DFT results

Formula & Symmetry & System & Functional & Result \\
\hline
(H$_3$O)$_8$CuSn$_4$Cl$_{23}$·32H$_2$O & P1 & - & DFT-HSE06 & calculated band gap 2.81 eV \\
Ti$_6$ON & P-31c & - & DFT-r2SCAN & magnetic moment 0.00 μB per atom \\
Bi2SeS2 & P321 & (0001) surface & r2SCAN+rVV10 & surface energy 0.11 J/m² \\
SnRu$_3$ & Cmcm & - & DFT (LDA) & magnetic moment 0.00 μB per atom \\